compound, space group, case, theory, remark, Fermi-contact hyperfine coupling a for silicon-29 [MHz], ²⁹Si anisotropic HFCC A_aniso (A∥ = A_iso + 2A_aniso) [MHz]
4H-SiC, -, "vacancy–Ga complex (V_C–Ga_Si), 4H polytype, charge 0, spin 1/2, on the hexagonal site of Si and the quasi-cubic site of C, about Cs symmetry, nucleus: Si with 4 C at 1.88 to 1.89 Å, 3.03 Å from the atom with the most spin, mean of 2 alike", PBEsol on HSE06 geometries, the isotropic part lacks core polarization, -21.4, -2.76
Si, -, "Fe–Au complex (Fe_i–Au_Si), charge +1, spin 1, about Cs symmetry, nucleus: Si with 4 Si at 2.34 to 2.40 Å and 1 Fe at 2.57 Å, 2.57 Å from the atom with the most spin", HSE, may be spin-contaminated; the isotropic part lacks core polarization, -12.6, 1.32
α-quartz SiO2, P3221, "Hf on Si's site next to Zr on Si's site, charge +1, spin 1/2, about C1 symmetry, nucleus: Si with 4 O at 1.60 to 1.62 Å, 3.28 Å from the atom with the most spin", PBEsol on HSE06 geometries, the isotropic part lacks core polarization, 1.88, -0.38
rutile GeO2, "P42/mnm, no. 136", "vacancy–Si complex (V_O–Si_Ge), charge +1, spin 1/2, about C2v symmetry, nucleus: Si with 5 O at 1.67 to 1.76 Å, part of the defect, 3.76 Å from the atom with the most spin", r2SCAN on HSE06 geometries, this charge is never the stable one; the isotropic part lacks core polarization, -5.59, -0.92
β-Si3N4, P63/m, "vanadium (V, which isn't a vacancy) on Si's site, charge 0, spin 1/2, about Cs symmetry, nucleus: Si with 4 N at 1.71 to 1.74 Å, 2.96 Å from the atom with the most spin, mean of 2 alike", r2SCAN on HSE06 geometries, the isotropic part lacks core polarization, -27.2, -1.84
Si2N2O, "Cmc21, no. 36", "P–P complex (P_Si–P_Si), charge -1, spin 1/2, about C1 symmetry, nucleus: Si with 1 O at 1.63 Å and 3 N at 1.71 to 1.74 Å, 2.98 Å from the atom with the most spin", PBEsol on HSE06 geometries, this charge is never the stable one; the isotropic part lacks core polarization, -59.1, -2.65
baddeleyite-type HfO2, -, "W–Si complex (W_Hf–Si_Hf), charge 0, spin 1, about C1 symmetry, nucleus: Si with 4 O at 1.65 to 1.72 Å, part of the defect, 3.65 Å from the atom with the most spin", HSE, the isotropic part lacks core polarization, -9.92, -0.57
HfSiO4, I41/amd, "Co on Hf's site, charge -2, spin 3/2, about Cs symmetry, nucleus: Si with 4 O at 1.60 to 1.63 Å, 3.49 Å from the atom with the most spin", r2SCAN on HSE06 geometries, the isotropic part lacks core polarization, -3.42, -0.55